{"compound": "gas-phase dissociative electron attachment e⁻ + GeH3(iPr) → GeH2(iPr) + H⁻", "method": "ωB97M-V//ωB97X-D3(BJ)", "remark": "not checked against measurements", "thermochemical threshold energy at 0 K [eV]": 2.80}
{"compound": "bond scission of adsorbed CH2OH that gives CH2* and OH* on the Al-terminated (110) surface of Al3Ta", "method": "optB88-vdW//rev-vdW-DF2", "remark": "not checked against measurements", "reaction energy (each species adsorbed separately) [eV]": -1.44}
{"compound": "Si2Cl6/fluorinated m-HfO2(-111) (18.3 F nm⁻²)", "system": "adsorbed as the whole molecule, 0.76 per square nanometre", "method": "r2SCAN+rVV10", "remark": "the surface is metastable, as it has a lower form", "net Bader charge on the adsorbate [e]": 0.04, "vacuum level shift on adsorption [eV]": -0.01}
{"compound": "aluminum- and tantalum-codoped HfO2, space group Pbcn (No. 60), cation-site fractions 12.5% Al and 12.5% Ta", "system": "stress-free, Hf24Al4Ta4O64 SQS supercell, one configuration", "method": "r2SCAN+rVV10", "effective coordination number of Al": 5.6, "mean bond length of Al [Å]": 1.948, "effective coordination number of Hf": 5.8, "mean bond length of Hf [Å]": 2.072, "effective coordination number of Ta": 5.7, "mean bond length of Ta [Å]": 1.983}
{"compound": "amorphous oxide of In and Zn in the atomic ratio 1:2", "system": "O atom (bonded to 2 In and 2 Zn; 3.26 Å from the defect) at interstitial H (charge +1; as a hydroxyl; nearest metals Zn at 2.3 Å, In at 2.6 Å, In at 2.8 Å, In at 2.9 Å and Zn at 3.2 Å)", "method": "HSE06 on r2SCAN geometries", "remark": "such values missed their lab check; a learned potential made the glass; the sign means little, as η is near 1", "quadrupole coupling C_Q of ¹⁷O [MHz]": -1.97}
{"compound": "Rh2Si", "space_group": "Pnma, orthorhombic", "system": "Si-rich by 0.2 at.%", "method": "PBEsol + transition-state theory with r2SCAN vibrations", "remark": "the same calculation in r2SCAN missed its lab check on diffusion in compounds; a lower path may exist", "Arrhenius activation energy at 300 °C of the net-transport (not tracer) diffusivity of Si (along b) [eV]": 1.47, "log10 of the net-transport (not tracer) diffusivity of Si in cm²/s at 100 °C (along b)": -26.7, "log10 of the net-transport (not tracer) diffusivity of Si in cm²/s at 300 °C (along b)": -19.8, "log10 of the net-transport (not tracer) diffusivity of Si in cm²/s at 400 °C (along b)": -17.9}
{"compound": "one tantalum atom on an unsupported 1T-HfS2 monolayer with two sulfur vacancies, one on each side, at the closest possible distance", "system": "adsorption site, 46-atom periodic sheet", "method": "HSE06+rVV10 on r2SCAN+rVV10 geometries", "remark": "the spin state depends on the k-mesh", "highest filled level relative to the vacuum (on the atom's side) [eV]": -4.86, "lowest empty level relative to the vacuum (on the atom's side) [eV]": -4.53}
{"compound": "amorphous InGaZnO4 with 6.9 OH per nm²", "system": "reaction [C6H6N]* + HfCl4 → Cl* + [C6H6N]HfCl3 at a full inhibitor layer of aniline (bound by aniline + OH* → C6H6N* + H2O; 4.3 per nm²), 1.16 nm² cell, gas at 10 Pa", "method": "transition-state theory on r2SCAN+rVV10", "remark": "not checked against measurements; one patch of a glass that a learned potential made; the slab has a lower form; with estimated vibrations", "log10 of the net rate per site in s⁻¹, ignoring competing reactions (150 °C)": -9.5, "log10 of the net rate per site in s⁻¹, ignoring competing reactions (250 °C)": -7.9, "log10 of the net rate per site in s⁻¹, ignoring competing reactions (350 °C)": -6.8}
{"compound": "the gas-phase ion-pair formation e⁻ + 1,3-C4H6 → CH2CHCHCH⁺ (rearranged) + H⁻ + e⁻", "system": "parent molecule: 1,3-butadiene", "method": "PBE0-D3(BJ)//ωB97X-D3(BJ)", "remark": "not checked against measurements", "thermochemical threshold energy at 0 K [eV]": 11.04}
{"compound": "gaseous Ir(iPr-amd)(CO)2", "system": "name: dicarbonyl(N,N'-diisopropylacetamidinato)iridium", "method": "binary-encounter-Bethe (BEB) theory on Hartree-Fock orbitals with an ωB97M-V threshold", "remark": "not checked against measurements; Hartree-Fock's electronic state may differ from DFT's", "total electron-impact ionization cross section at 50 eV [Å²]": 31.5, "total electron-impact ionization cross section at 70 eV [Å²]": 34.1, "total electron-impact ionization cross section at 100 eV [Å²]": 33.8, "total electron-impact ionization cross section at 200 eV [Å²]": 27.6, "total electron-impact ionization cross section at 500 eV [Å²]": 16.5, "total electron-impact ionization cross section at 1000 eV [Å²]": 10.1}
{"compound": "SiF2 on hydroxylated anatase TiO2(001) with 4.7 terminal OH per nm²", "system": "adsorbed as the whole molecule, 0.78 per square nanometre", "method": "RPBE-D3//r2SCAN+rVV10", "remark": "not checked against measurements; the gap nearly closes, so it's sensitive to the cell and method; the real surface's reconstruction is left out; a bond of the surface opens", "adsorption energy (negative if bound) [eV]": -1.93}
{"compound": "a Ge dangling bond (backed by two Si and one Ge) near the interface of SiO2 on relaxed Si0.25Ge0.75(001)", "system": "1.4 Å into the Si0.25Ge0.75 from interface 1, total charge 0, reaction: Ge• + H2O → Ge-OH + H", "method": "HSE06", "remark": "one path at one site in one model; the released atom ends up bonded, not free; not checked against measurements", "energy of the initial state relative to the neutral dangling bond alone and H2O in the gas [eV]": 0.15, "energy of the transition state relative to the neutral dangling bond alone and H2O in the gas [eV]": 1.68, "energy of the final state relative to the neutral dangling bond alone and H2O in the gas [eV]": 0.73}